DFT results

YPd$_{2}$Si$_{2}$ (100) [I4/mmm, #139], 12.3 Å film
functional: WC
remark: doubtful: it includes the strain energy of another functional's geometry
γ$_{surf}$: 1.74 J/m2

Ti$_{2}$VO$_{4}$ (100) [Fdd2, #43], 9.5 Å film
functional: SevenNet-l3i5 (machine-learned potential)
γ$_{surf}$: 1.12 J/m2